Computed values

* Si(100)-2×1 saturated with one NH₂ and one H per dimer (NH₂ groups aligned on one side of the row), band of the antisymmetric Si-C stretch of CH3 bonded to Si (mixed with the rock of CH3 bonded to Si; 2 modes per cell) at the reacting site after the step N-H* + SiMe3(NMe2) → N-SiMe3* + HNMe2, cell area 1.2 nm²: DFT (PBEsol) (remark: not checked against measurements; the product may have lower forms) infrared intensity (per cell, field normal to the surface) 0.0 km/mol